Calculated properties

BaPdSn3 (space group Fmm2) / r2SCAN+SOC / DOS within ~0.4 eV of E$_F$: 0.376 states/eV per atom